Computed values

When gaseous Mo(C6H6) (name: (benzene)molybdenum) is calculated with ωB97X-D3(BJ), the zero-point energy is 2.776 eV. When gaseous SiCl2(OiPr)2 is calculated with PBE0-D3(BJ), the dipole moment is 0.27 D, the HOMO eigenvalue is -8.46 eV, the calculated HOMO/LUMO gap, ΔEH-L is 8.19 eV, the E_ZPE is 531.1 kJ/mol, the entropy at 298 K and standard pressure is 505 J/(mol K) and the ω of the strongest IR band (harmonic) is 1110 1/cm.